DFT results

PBEsol predicts that hcp Al (space group P63/mmc) (+1.6% uniaxial strain along [0001], other dimensions held) has a lowest Γ-point phonon frequency excluding acoustic modes (imaginary reported as negative) of 137.0 1/cm.